Formula  Case  Theory  Remark  Result
a-Al₂O₃ with a surface OH coverage of 7.2 per nm²  reaction O-H* + MoO2Cl2 → O-MoO2Cl* + HCl at a full inhibitor layer of methanethiol (bound by MeSH + OH* → CH3S* + H2O; 4.5 per nm²), 1.11 nm² cell  optB88-vdW//r2SCAN+rVV10  not checked against measurements; one patch of a glass that a learned potential made; the slab has a lower form  transition-state level, with the zero of energy at the separated reactants 0.27 eV; activation barrier relative to the adsorbed state 1.43 eV; reaction energy before product desorption, relative to the separated reactants -0.47 eV; net reaction energy with reactants and products at infinite separation -0.12 eV
W (110), bare  reaction Hf(NMe2)4 → C8H23HfN4* + H* (by C-H scission; Hf(NMe2)4 = tetrakis(dimethylamido)hafnium) at a full inhibitor layer of 3-hexyne (bound by hexyne → C6H9* + ½ H2; 3.4 per nm²), 1.48 nm² cell  optB88-vdW//r2SCAN+rVV10  not checked against measurements; an unconfirmed saddle  transition-state level, with the zero of energy at the separated reactants 0.89 eV; activation barrier relative to the adsorbed state 1.80 eV; ΔETS, inhibited minus uninhibited surface, each at its best site 3.81 eV
hydroxylated monoclinic HfO₂(1̄11) with 2.3 terminal and 2.3 bridging OH/nm²  reaction O-H* + HfI4 → O-HfI3* + HI (first ligand exchange), 1.31 nm² cell  ωB97M-V//r2SCAN+rVV10  r2SCAN+rVV10 missed its lab check on barriers; a higher saddle may lie on the way; a lower path may exist  ΔE‡ measured from the infinitely separated reactants -1.88 eV; ΔE‡_rev (adsorbed products) 0.69 eV
NH₂/NH-terminated amorphous Si₃N₄ (4.3 NH₂/nm², 4.3 NH/nm²)  reaction N-H* + RuCp2 → N-Ru(C5H5)* + CpH (RuCp2 = bis(cyclopentadienyl)ruthenium) at a full inhibitor layer of butanal (bound by butanal → C4H8O*; 0.9 per nm²), 1.16 nm² cell  HSE06-D3(BJ)//r2SCAN+rVV10  not checked against measurements; its edge-sharing tetrahedra may be unusually reactive; one patch of a glass that a learned potential made; the slab has a lower form  transition-state level, with the zero of energy at the separated reactants 1.70 eV; activation barrier relative to the adsorbed state 2.69 eV; ΔETS, inhibited minus uninhibited surface, each at its best site -0.16 eV; reaction energy before product desorption, relative to the separated reactants 0.97 eV; net reaction energy with reactants and products at infinite separation 2.07 eV
Ru (0001), bare  reaction MoCl5 → MoCl4* + Cl* at a full inhibitor layer of (dimethylamino)trimethylsilane (bound by SiMe3(NMe2) → SiC5H14N* + ½ H2; 1.9 per nm²), 1.57 nm² cell  optB88-vdW//r2SCAN+rVV10  not checked against measurements; the inhibitors move aside, over an unknown barrier  transition-state level, with the zero of energy at the separated reactants -4.45 eV; activation barrier relative to the adsorbed state 0.11 eV; ΔETS, inhibited minus uninhibited surface, each at its best site 0.51 eV; reaction energy before product desorption, relative to the separated reactants -4.78 eV
bare Mo(110)  reaction Ru(EtCp)2 → Ru(EtCp)* + EtCp* (Ru(EtCp)2 = bis(ethylcyclopentadienyl)ruthenium) at a full inhibitor layer of aniline (bound by aniline → C6H6N* + ½ H2; 2.6 per nm²), 1.54 nm² cell  r2SCAN+rVV10  not checked against measurements; from a constrained structure, not a true saddle  transition-state level, with the zero of energy at the separated reactants 6.19 eV; activation barrier relative to the adsorbed state 7.00 eV; ΔETS, inhibited minus uninhibited surface, each at its best site 8.67 eV
amorphous SiO2 with 4.1 OH per nm²  reaction [C2H3O2]* + Ru(EtCp)(dmpd) → dmpd* + [C2H3O2]Ru(EtCp)* (Ru(EtCp)(dmpd) = (2,4-dimethylpentadienyl)(ethylcyclopentadienyl)ruthenium) at a full inhibitor layer of acetic acid (bound by AcOH + OH* → C2H3O2* + H2O; 3.4 per nm²), 1.45 nm² cell  ωB97M-V//r2SCAN+rVV10  not checked against measurements; a higher saddle may lie on the way; from a constrained structure, not a true saddle; one patch of a glass that a learned potential made; the slab has a lower form  transition-state level, with the zero of energy at the separated reactants 2.15 eV
bare Cu(111)  reaction Hf(OtBu)4 → C16H35HfO4* + H* (by C-H scission; Hf(OtBu)4 = tetrakis(tert-butoxo)hafnium) at a full inhibitor layer of acetylacetone (enol) (bound by Hacac → C5H7O2* + ½ H2; 2.7 per nm²), less one molecule per cell,, 1.48 nm² cell  rev-vdW-DF2//r2SCAN+rVV10  not checked against measurements; the inhibitors move aside, over an unknown barrier  transition-state level, with the zero of energy at the separated reactants 0.73 eV; activation barrier relative to the adsorbed state 1.63 eV; ΔETS, inhibited minus uninhibited surface, each at its best site 0.27 eV; reaction energy before product desorption, relative to the separated reactants 0.14 eV
bare TiN(100)  reaction Ru(chd)(CO)3 → C9H7O3Ru* + H* (by C-H scission, on the surface's metal atoms; Ru(chd)(CO)3 = tricarbonyl(1,3-cyclohexadiene)ruthenium) at a full inhibitor layer of acetic acid (bound by AcOH → C2H3O2* + ½ H2; 5.6 per nm²), 1.78 nm² cell  optB88-vdW//r2SCAN+rVV10  not checked against measurements; from a constrained structure, not a true saddle  transition-state level, with the zero of energy at the separated reactants 3.45 eV; ΔETS, inhibited minus uninhibited surface, each at its best site 3.61 eV
HfAl₂O₅ glass  reaction Al-O + NH3 → Al-NH2 + H-O of one molecule with one Al-O bond, at one 1.8 Å bond picked for a low transition state, with the attacked Al bonded to 4 O, and the leaving O to 3 Al at angles of 120° and 131° to the bond  r2SCAN+rVV10  barely checked against measurements; a learned potential made the glass; other bonds change too; probably about 0.2 eV too low, to judge by coupled cluster on molecules; the search is unsure in glasses with a metal; includes a lasting rearrangement of the glass  saddle-point energy (isolated molecule + pristine glass taken as zero) 0.57 eV